First-principles data

Formula; Space group; Case; Functional; Result
tricalcium tungstate (Ca3WO6); C2/m; uniaxial strain ∥ [100]: +1.5%; AK13; "average electronic part of the relative permittivity 3.798; static refractive index n(0) averaged over directions 1.949"
MgCa2O3; Immm; under 4.5 GPa pressure; r²SCAN; "d_max from O to its first coordination shell 2.387 Å; (V − V_0)/V_0 -3.256 %"